Simulation summary

α-tungsten disilicide was studied in MS2, where its calculated density equals 9.96 g/cm3 and its total DOS at the Fermi energy equals 0.07 per eV per atom. Experiment gives it a density of 9870 kg/m³ (C11b).
Within r2SCAN, MgZrSb (P4/nmm) is found to have a calculated density of 5.64 g/cm3, a ΔE vs. competing phases of -38 meV per atom, an atomization energy per atom of 3.95 eV atom⁻¹ and a total DOS at the Fermi energy of 0.24 per eV per atom.
HfMg₁₆O₃₂Si₇ (No. 215) was studied in r2SCAN0, where its calculated density equals 4.01 g/cm3 and its ΔE vs. competing phases equals 58 meV per atom.
Cr₂₂O₇₂ReV (No. 6) was studied in r2SCAN+rVV10, where its calculated density equals 3.19 g/cm3, its ΔE vs. competing phases equals 60 meV per atom and its atomization energy per atom equals 4.80 eV atom⁻¹.
Ag₁₁Ge₆Hg₆KS₂₄ (No. 1) (treated as non-magnetic) was studied in r2SCANh, where its calculated density equals 5.38 g/cm3.
Within r2SCAN, LiNb₅O₁₀Sr₂ (No. 4) is found to have a calculated density of 5.81 g/cm3 and an atomization energy per atom of 6.44 eV atom⁻¹.
Al₂MgSb₄Si (No. 82) was studied in r2SCAN+rVV10, where its calculated density equals 4.17 g/cm3, its ΔE vs. competing phases equals 83 meV per atom and its atomization energy per atom equals 3.30 eV atom⁻¹.
Hf₃O₁₀Se₂Zr₃ (No. 7) was studied in r2SCAN+rVV10, where its calculated density equals 8.20 g/cm3, its ΔE vs. competing phases equals 32 meV per atom and its atomization energy per atom equals 7.42 eV atom⁻¹.
Within r2SCAN+rVV10, As₂S₇ (No. 44) is found to have a calculated density of 2.67 g/cm3, a ΔE vs. competing phases of 54 meV per atom and an atomization energy per atom of 3.12 eV atom⁻¹.
LiCa7Mg16F48 (P1) was studied in r2SCAN, where its calculated density equals 2.84 g/cm3, its ΔE vs. competing phases equals 59 meV per atom and its atomization energy per atom equals 5.02 eV atom⁻¹.
Within r2SCAN, FePd3In (Cmmm) is found to have a calculated density of 10.48 g/cm3, a ΔE vs. competing phases of 37 meV per atom, an atomization energy per atom of 4.23 eV atom⁻¹ and a total DOS at the Fermi energy of 0.36 per eV per atom.
Within r2SCAN, AgCu₂Ti₃ (No. 129) is found to have a calculated density of 6.85 g/cm3, a ΔE vs. competing phases of 63 meV per atom, an atomization energy per atom of 4.17 eV atom⁻¹ and a total DOS at the Fermi energy of 0.63 per eV per atom.
Within r2SCAN, Al₃Li₂Ni₂ (No. 139) is found to have a calculated density of 3.71 g/cm3, a ΔE vs. competing phases of 32 meV per atom, an atomization energy per atom of 3.76 eV atom⁻¹ and a total DOS at the Fermi energy of 0.30 per eV per atom.
Li₂PPt₃ (No. 166) was studied in r2SCAN, where its calculated density equals 11.51 g/cm3, its ΔE vs. competing phases equals 51 meV per atom, its atomization energy per atom equals 4.63 eV atom⁻¹ and its total DOS at the Fermi energy equals 0.33 per eV per atom.
Within r2SCAN, Cu₃LiO₈P₄Y₈ (No. 186) is found to have a calculated density of 5.25 g/cm3, a ΔE vs. competing phases of 37 meV per atom and an atomization energy per atom of 6.05 eV atom⁻¹.
Within r2SCAN+U, brownmillerite barium indate is found to have a calculated density of 6.33 g/cm3 and a ΔE vs. competing phases of 1 meV per atom.